DFT results

The (110) surface of MgRhPdZn (F-43m) (8.6 Å film) was studied in HISS+SOC (remark: doubtful), where its density of states within about 0.2 eV of the Fermi level equals 0.183 states/eV per atom.